First-principles data

Ba1 O9 Ru3 Sr2 (P4/mmm), ε_[100] = -1%, uniaxial by MACE-MPA-0 (machine-learned potential) -> energy relative to the unstrained cell 0.546 meV/atom, uniaxial stress, positive in tension -1.355 GPa
post-perovskite calcium iridate by DFT-PBE (remark: doubtful) -> density of states at the Fermi level 0.577 states/eV per atom, largest spin moment on one atom 0.303 μB
O6 Pb1 Sc2 Zr1 (P4/mmm) by DFT-PBE -> calculated band gap 1.01 eV
argentous fluoride, 2D form by DFT (r2SCAN) -> electron affinity 5.38 eV
K2SeBr6 (Fm-3m) by DFT-PBE -> electron effective mass 0.39 electron masses
GeTaCSn (P3m1) by MACE-MPA-0 (machine-learned potential) -> formation energy 0.62 eV per atom
W3ReO12 (P4/mmm) by DFT-PBEsol -> volume 13.7 Å³ per atom
CrNbN2 (P4/mmm), -0.8% uniaxial strain along [001] by MACE-MPA-0 (machine-learned potential) -> energy relative to the unstrained cell 0.839 meV/atom, uniaxial stress, positive in tension -3.406 GPa